Computed values

Sc3Rh2In3 (P-62m), Ru_Rh, 1 in 6 by HSE06 → density of states within about 0.4 eV of the Fermi level 0.494 states/eV per atom